Calculations on Mn2FeCoAl8 (space group I4/mmm, No. 139) with DFT-HSE06 (remark: doubtful) yield an atomic volume of 13 A^3/atom.
With MS0, we obtain for Mg5Si (space group P-62m) an atomic volume of 21 A^3/atom.
Calculations on RbNaZn2As2 (space group P-3m1, No. 164) with PET-OMat-S (machine-learned potential) yield an atomic volume of 26 A^3/atom.
With DFT-PBEsol, we obtain for Pt4Ni (space group C2/m, No. 12) an atomic volume of 14 A^3/atom.
With DFT-PBEsol, we obtain for Ta2Si3C5 (space group P3m1, No. 156) an atomic volume of 12 A^3/atom.
With GAM, we obtain for CdHgSe2 (space group Cm) an atomic volume of 32 A^3/atom.
Calculations on ScBi3Se4Te2 (space group Cm, No. 8) with rVV10 yield an atomic volume of 31 A^3/atom.
With PET-OMat-S (machine-learned potential), we obtain for Sc3Sb2Te (space group Immm, No. 71) an atomic volume of 26 A^3/atom.
With DFT-r2SCAN, we obtain for Sc4La3BiO12 (space group P1) an atomic volume of 13 A^3/atom.
With DFT-PBEsol, we obtain for MoRuNi2 (space group I-4m2, No. 119) an atomic volume of 12 A^3/atom.
With r2SCAN+D4, we obtain for K4ZnSb2 (space group R-3m) (-1% biaxial strain in the (10-10) plane) an atomic volume of 42 A^3/atom.
Calculations on PbZn4S4Te (space group R3m, No. 160) with MACE-MPA-0 (machine-learned potential) yield an atomic volume of 25 A^3/atom.
Calculations on LaYTe2F2 (space group P2/m, No. 10) with CAM-B3LYP+SOC yield an atomic volume of 27 A^3/atom.
With DFT-r2SCAN, we obtain for InGaTe (space group P3m1, No. 156) (+1% uniaxial strain along [0001]) an atomic volume of 28 A^3/atom.
With DFT-HSE06, we obtain for ZrAgGa2 (space group P4/mmm, No. 123) (-1.5% biaxial strain in the (001) plane) an atomic volume of 17 A^3/atom.
Calculations on HHgCl3 (space group P-1, No. 2) (at 1.5 GPa) with HSE06+D3 yield an atomic volume of 23 A^3/atom.